Task: estimate the HSE12s result for rhombohedral GeSi7C2 (space group R3m).
Answer: average DOS within approximately ±0.2 eV of the Fermi level 0.039 states/eV per atom

Task: estimate the r2SCAN meta-GGA result for delafossite AlCuO2 (space group R-3m) (ε_[0001] = -2%, uniaxial).
Answer: average lateral strain 0.499 %